With r2SCAN on r2SCAN+rVV10 geometries, we obtain for a surface Hf atom (bonded to 6 O, and to O of the adsorbate; 1.7 Å below the adsorbate-free surface's top heavy atom; one of 3 alike) beside intact adsorbed dicobalt hexacarbonyl tert-butylacetylene on monoclinic HfO₂(-111) hydroxylated to 2.3 bridged and 2.3 terminal OH groups/nm² (θ = 0.76 nm⁻²) (remark: less sure, as electrons probably drifted into a level that the hole pulls down) a Q_Bader of Hf (final state, incl. core-hole charge) of 2.81 e.